DFT results

formula, symmetry, system, method, computed Eg (direct) [eV]
cubic SnHg₃S₄, "P-43m, no. 215", "+2% (001) biaxial strain, out-of-plane dimension fixed", GW (G₀W₀@r2SCAN), 1.614
rhombohedral Zn₂GaBiO₆, "R3, no. 146", -, WC, 0.276
C2H2N2O, Pnma, -, HSE06+D3, 5.464
monoclinic C₁₀H₆Tl₂F₄N₄, "C2/m, no. 12", at p = 4 GPa, DD-r2SCANH, 3.742
monoclinic TiSnPtSe₆, "Cm, no. 8", in the unit cell of TiSnPtS₆, HSE06, 1.045
Ti3Ru3C4, P3m1, -, HSE03, 0.497
beta-BBO (BBO), -, "+2% strain along the [0001] axis, no transverse cell relaxation", rev-vdW-DF2, 4.870
tetragonal BeSc₂SiN₄, "I-42m, no. 121", in the unit cell of BeAl₂SiN₄, MS1, 2.577